Calculations on WC-type NbN (P-6m2) with LAK yield a density of states within about 0.2 eV of the Fermi energy of 0.063 states/eV per atom.
With HISS, we obtain for Y2IrSi (Amm2) (+2% uniaxial strain along [001]) a density of states within about 0.2 eV of the Fermi energy of 0.419 states/eV per atom, an average Fermi velocity of 4.141 10⁵ m/s, an E_strain of 2.306 meV/atom and a tension-positive uniaxial stress of 1.708 GPa.
With DFT (PBEsol), we obtain for W3Fe (No. 65) a density of states within about 0.2 eV of the Fermi energy of 0.692 states/eV per atom, an average Fermi velocity of 4.831 10⁵ m/s, a spin polarization P close to the Fermi level of -4.80 %, a G_H of 130.8 GPa, an E_Hill of 340.1 GPa and a highest spin magnetic moment among all atomic sites of 1.982 μ_B.
With DFT (PBEsol), we obtain for InCu3O2 (No. 166) (P = 10 GPa) a density of states within about 0.2 eV of the Fermi energy of 0.139 states/eV per atom, a direction-averaged Drude plasma frequency of 2.680 eV, an unscreened plasma energy in the basal plane of 2.982 eV, a ħω_p,c of 1.939 eV, an orientation-averaged ρλ product of 39.59 10⁻¹⁶ Ω m² and a basal-plane resistivity scaling figure of merit (ρ_0λ) of 33.08 10⁻¹⁶ Ω m².
With DFT-LDA, we obtain for NbIrZn (No. 189) a density of states within about 0.2 eV of the Fermi energy of 0.840 states/eV per atom.
Calculations on Sc2MoAl3 (No. 166) with DFT-LDA yield a density of states within about 0.2 eV of the Fermi energy of 0.806 states/eV per atom.
Calculations on Ga2AlBSb4 (P3m1) with BLYP yield a density of states within about 0.2 eV of the Fermi energy of 0.056 states/eV per atom.
Calculations on Rh2ZnIn (No. 123) (under biaxial strain of +2% in the (110) plane) with HSE06 hybrid DFT yield a density of states within about 0.2 eV of the Fermi energy of 0.275 states/eV per atom, an average Fermi velocity of 7.464 10⁵ m/s, an E_strain of 11.22 meV/atom and a half-trace of the in-plane stress tensor (compression negative) of 5.811 GPa.